Computed values

r2SCAN meta-GGA run on Ta8Ni3C (P422, No. 89), at the lattice parameters of Ta8Si3C (remark: without LO-TO splitting) finished: highest zone-center phonon frequency = 342 cm⁻¹
r2SCAN meta-GGA run on Sr2PtCu3 (R-3m, No. 166), at the lattice parameters of Sr2PtPd3 finished: density of states within about 0.2 eV of the Fermi level = 0.471 states/eV per atom, Drude plasma energy (mean over directions) = 3.100 eV, Drude plasma energy (in the basal plane) = 2.669 eV, Drude plasma energy (along c) = 3.819 eV, resistivity times mean free path, ρλ (mean over directions) = 23.55 10⁻¹⁶ Ω m², resistivity times mean free path, ρλ (in the basal plane) = 29.36 10⁻¹⁶ Ω m²
r2SCAN meta-GGA run on Sr2YAuO6 (Fm-3m, No. 225) finished: volume = 14.1 Å³ per atom
HISS run on half-Heusler MgCuSb (F-43m) finished: calculated band gap = 0.00 eV